Calculated properties

| formula | space group | functional | remark | energy of mixing from SnS2 and PtS2 in the P-3m1 structure [meV/atom] |
|---|---|---|---|---|
| PtSn₃S₈ | #164 | LDA | doubtful: it includes the strain energy of another functional's geometry | -20.07 |